Crystal	Symmetry	Method	Mixing enthalpy with respect to Cmmm Ni₅Al₃ and Cmmm Ni₅In₃ [meV/atom]
In₂AlNi₅	Cmmm	MACE-MPA-0 (machine-learned potential)	28.70